Calculated properties

- PdLa (Fm-3m, cubic), non-spin-polarized: DFT-r2SCAN theoretical band gap 0.00 eV